First-principles data

1. wurtzite GaN with Be on 8.33% of the cation sites and Ti on 8.33% of the cation sites, stress-free, one quasi-random Ga40Be4Ti4N48 cell: DFT-LDA (remark: not checked against measurements) kt2 (electromechanical coupling) 1.7 %
2. pseudomorphic V/TaC(100) with a clean substrate surface, 2 monolayers: r²SCAN+rVV10 electronic work function (EWF) 3.84 eV, d$_{min}$(first layer–C_sub) 1.99 angstrom, mean Bader charge per first-layer atom 0.32 e, abs(μ$_{spin}$) per atom (Hirshfeld, top layer) 0.99 μB, ε$_{d}$ − E$_{F}$ (top layer) 0.75 eV
3. CrB-type NbB: HSE06 hybrid DFT (remark: not checked against measurements) Sharvin conductance per unit area through the (001) plane 0.564 ×10¹⁵ S/m², Sharvin conductance per unit area through the (100) plane 0.439 ×10¹⁵ S/m², Sharvin conductance per unit area through the (010) plane 0.551 ×10¹⁵ S/m², Sharvin conductance per unit area through the (110) plane 0.454 ×10¹⁵ S/m², Sharvin conductance per unit area through the (101) plane 0.492 ×10¹⁵ S/m², Sharvin conductance per unit area through the (011) plane 0.563 ×10¹⁵ S/m²
4. a 7-layer stack of H-MoTe2 in AbA BcB CaC AbA BcB CaC AbA stacking, sites lettered from the bottom, anions in capitals: rev-vdW-DF2 (remark: not checked against measurements) in-plane lattice constant held at the single-layer value 3.523 angstrom, interlayer binding energy per interface 22.88 meV/Å², electrostatic potential difference (vacuum above minus vacuum below) -353.2 mV, 2D electric polarization along the upward surface normal -3.127 pC/m
5. CCHC(C)O(ads) → CCHCO(ads) + C(ads) on Ru(10-15): rev-vdW-DF2 C–C separation in the transition state of the bond undergoing scission 2.09 angstrom, absolute value of the transition-state imaginary frequency, frozen slab 234 cm⁻¹, q$_{Bader}$(ads) at the TS -1.48 e, change in forward activation energy on including zero-point energy -0.04 eV
6. AlCl4(a) → AlCl3(a) + Cl(a) on the Al-terminated (001) face of θ-CuAl2: r²SCAN+rVV10//rev-vdW-DF2 (remark: the same calculation in rev-vdW-DF2 missed its lab check) E$_{TS}$ − E$_{IS}$, with the adsorbed reactant as initial state 0.13 eV
7. pristine Mo(110), ordered monolayer of the phosphonic acid C8H19O3P (R-PO(OH)2 → RPO3H* + ½ H2, R = octyl), molecules packed at 4.09 per nm², 2 to a cell: r²SCAN+rVV10 on rev-vdW-DF2 geometries (remark: not checked against measurements) grafting energy per molecule from the vapour onto the ungrafted surface (favourable when negative) -3.57 eV, bare-substrate work function 4.77 eV
8. In$_{2}$O$_{3}$ (amorphous), O atom (neighbours In at 2.08 Å (which has 5 O), In at 2.21 Å (6 O), In at 2.27 Å (4 O), In at 2.35 Å (6 O); 3.32 Å from the defect) at an O vacancy (charge +1; the missing O was bonded to 3 In; nearest metals In at 2.0 Å, In at 2.1 Å, In at 2.5 Å, In at 3.4 Å and In at 3.7 Å): LAK on r²SCAN geometries (remark: a learned potential made the glass; this form is never the stable one in HSE06) s-like net spin within the atom's PAW radius 0.004 electrons, p-orbital spin population in the atom's PAW sphere 0.064 electrons